{"formula": "PtNiSi₂", "case": "(010) surface slab, about 12 Å thick, orientation given in the ordered crystal's axes, with palladium in place of the outermost platinum", "xc": "PBEsol", "density of states within about 0.2 eV of the Fermi level [states/eV per atom]": 0.481}
{"formula": "marcasite-type NiSb₂", "case": "(010)-oriented surface, thickness t = 12.5 Å", "xc": "r²SCAN", "work function [eV]": 4.65}
{"formula": "TiNbCN", "sg": "R3m", "case": "neutral Nb-on-Ti antisite, 28-atom cell, from the pure elements", "xc": "PBE", "remark": "doubtful: it includes the strain energy of another functional's geometry", "defect formation energy [eV]": 1.04}
{"formula": "Mg₂Cd₂Se₃Te", "sg": "P3m1, no. 156", "case": "neutral Mg monovacancy (next to 4 Se), supercell size: 32 atoms", "xc": "PBE", "remark": "doubtful: the moment doesn't fit the electron count, so bands are partly filled on this k-mesh", "net spin moment of the cell [μB]": 1.556, "largest spin moment on one atom [μB]": 0.217}